Formula & Space group & System & Theory & Remark & Result \\
\hline
Cd2SSe & R3m & - & HSE06 hybrid DFT & - & lattice constant a 4.251 Å; lattice constant c 83.42 Å \\
Fe12CoGe3 & Pm-3m & neutral Ge-on-Fe antisite (site 1 of 3), 32-atom cell, from the pure elements & r2SCAN meta-GGA & doubtful: it includes the strain energy of another functional's geometry & formation energy 0.29 eV \\
radium manganese fluoride Ra$_2$MnF$_6$ & P$\bar{3}$m1 & $\mathrm{Va_{Ra}}^{0}$ center, 27-atom host supercell & LAK & doubtful: the cell's symmetry or starting geometry may have kept it from a lower structure & largest spin moment on one atom 4.029 μB \\
CaO$_4$Cl$_2$ & Ccce & 2D sheet, 1-layer slab & HSE06+D3 & - & cleavage energy 0.19 J/m2 \\
scandium gallium nitride Sc$_6$Ga$_2$N & Fm$\bar{3}$m & (111) surface, t$_{film}$ = 5.0 Å & DFT (PBEsol) & - & density of states within about 0.2 eV of the Fermi level 1.315 states/eV per atom \\
intermetallic FeRhPdZn(110) surface & F$\bar{4}$3m & t$_{film}$ = 6.3 Å & DFT (PBEsol) & - & theoretical band gap 0.00 eV \\
calcium yttrium oxide CaYO$_4$ & Cm & (010) surface, t$_{film}$ = 5.6 Å & DFT (PBEsol) & - & density of states within about 0.2 eV of the Fermi level 1.136 states/eV per atom \\
RuPt & R-3m & (10-11) surface, 9.3 Å film & HSE12s & - & theoretical band gap 0.00 eV \\